## amorphous niobium gallium lanthanum oxide (Nb₀.₅₉Ga₀.₃₁La₀.₁O₂.₀₉)
r²SCAN results
remark: a learned potential made the glass
static relative permittivity: 17.133